AgYSe<sub>2</sub> [C2/m, #12] (+3% equibiaxial strain in (100)) was studied in SCAN+rVV10, where its direction-averaged hole mass m<sub>h</sub> (harmonic mean) equals 0.704 mₑ. Within r2SCAN, BiInCsH [P3m1, #156] (remark: doubtful: the gap is so narrow that the bands may be inverted) is found to have a direction-averaged hole mass m<sub>h</sub> (harmonic mean) of 0.057 mₑ. AgSrTeCl [P4/nmm, #129] was studied in PBEsol+D3(BJ), where its direction-averaged hole mass m<sub>h</sub> (harmonic mean) equals 0.463 mₑ. Within PBEsol, KVN2 [Fd-3m] (remark: doubtful) is found to have a direction-averaged hole mass m<sub>h</sub> (harmonic mean) of 0.255 mₑ. C22H32Se4 [P-1] (on the lattice of C22H32S4) was studied in PBEsol+D3, where its direction-averaged hole mass m<sub>h</sub> (harmonic mean) equals 1.374 mₑ. WMo<sub>3</sub>Te<sub>8</sub> [Imm2, #44] was studied in LDA, where its direction-averaged hole mass m<sub>h</sub> (harmonic mean) equals 1.373 mₑ. BaTiO3 [Amm2] (+3.6% shear strain between [001] and [010]) was studied in HSE06 (remark: doubtful), where its direction-averaged hole mass m<sub>h</sub> (harmonic mean) equals 1.205 mₑ. Within r2SCAN, CaSrCsO<sub>6</sub>Br [R3, #146] (remark: doubtful) is found to have a direction-averaged hole mass m<sub>h</sub> (harmonic mean) of 3.816 mₑ.